Calculated properties

With MACE-MPA-0 (machine-learned potential), we obtain for a neutral H interstitial in SrGeP2O8 (space group C2/c) (48-atom cell, from the pure elements) a formation energy of 0.15 eV.
With MS-B86bl, we obtain for neutral Cd<sub>Zn</sub> (site 1 of 4) in Cd<sub>3</sub>Zn<sub>4</sub>O<sub>7</sub> (space group Cm, No. 8) (28-atom cell, from the pure elements) (remark: doubtful: it includes the strain energy of another functional's geometry) a formation energy of 1.20 eV.
Calculations on neutral Te<sub>Se</sub> (next to 1 Mg and 3 Zn) in ordered Mg<sub>0.25</sub>Zn<sub>0.75</sub>Se<sub>0.75</sub>Te<sub>0.25</sub> (space group P3m1, No. 156) (32-atom cell, from the pure elements) with HSE yield a formation energy of 0.58 eV.
Calculations on neutral V<sub>Ir</sub> (site 2 of 5) in CrIr<sub>5</sub> (space group Amm2, No. 38) (36-atom cell, Cr-rich) with GGA-PBEsol yield a formation energy of 1.86 eV.
Calculations on neutral V<sub>Te</sub> in CsAuTeSe<sub>2</sub> (space group C2/c, No. 15) (30-atom cell, from the pure elements) with HSE (remark: doubtful: it includes the strain energy of another functional's geometry) yield a formation energy of 0.42 eV.
With SevenNet-l3i5 (machine-learned potential), we obtain for a neutral O vacancy in RuO2 (space group P42/mnm) (24-atom cell, O-rich) a formation energy of 3.38 eV.
With GGA-PBEsol, we obtain for neutral Zn<sub>Sc</sub> (8-fold site) in Sc<sub>4</sub>PtZn<sub>2</sub>Ga (space group R-3m, No. 166) (32-atom cell, from the pure elements) a formation energy of 1.11 eV.
Calculations on neutral V<sub>Sb</sub> in Au<sub>5</sub>AgSb (space group P4/mmm, No. 123) (28-atom cell, from the pure elements) with TM (remark: doubtful: it includes the strain energy of another functional's geometry) yield a formation energy of 1.63 eV.
With GGA-PBEsol, we obtain for neutral Va<sub>Ti</sub> (site 2 of 2) in Ti<sub>2</sub>VMo<sub>5</sub>N<sub>4</sub> (space group Pmm2, No. 25) (24-atom cell, from the pure elements) a formation energy of 3.53 eV.
With HSE, we obtain for neutral In<sub>Ga</sub> in ordered In<sub>0.75</sub>Ga<sub>0.25</sub>As (space group P-4m2, No. 115) (32-atom cell, from the pure elements) (remark: doubtful: it includes the strain energy of another functional's geometry) a formation energy of 0.10 eV.
Calculations on neutral V<sub>Ca</sub> in Sr<sub>2</sub>CaIn<sub>2</sub>As<sub>4</sub> (space group P-1, No. 2) (36-atom cell, from the pure elements) with GGA-PBEsol (remark: doubtful: the cell's symmetry or starting geometry may have kept it from a lower structure) yield a formation energy of 2.91 eV.
Calculations on neutral V<sub>Ir</sub> (10-fold site) in Y<sub>4</sub>Ir<sub>4</sub>Ga (space group C2/m, No. 12) (27-atom cell, from the pure elements) with DFT-LDA (remark: doubtful: it includes the strain energy of another functional's geometry) yield a formation energy of 1.74 eV.
With r²SCAN-L, we obtain for a neutral Si vacancy (9-fold site) in YRh6Si4 (space group P-6m2) (33-atom cell, from the pure elements) (remark: doubtful: it includes the strain energy of another functional's geometry) a formation energy of 3.80 eV.
With r²SCAN+D3(BJ), we obtain for neutral V<sub>S</sub> (next to 1 Sb) in HSbS<sub>2</sub> (space group P-1, No. 2) (32-atom cell, from the pure elements) a formation energy of 1.49 eV.
Calculations on neutral Hf<sub>Cu</sub> in Hf<sub>4</sub>CuZn (space group P4/mcc, No. 124) (24-atom cell, from the pure elements) with BEEF-vdW (remark: doubtful: it includes the strain energy of another functional's geometry) yield a formation energy of 1.34 eV.
With r²SCAN+SOC, we obtain for a neutral Cu vacancy (site 4 of 5) in SrMgCu10 (space group Pmmm) (24-atom cell, from the pure elements) (remark: doubtful: it includes the strain energy of another functional's geometry) a formation energy of 0.64 eV.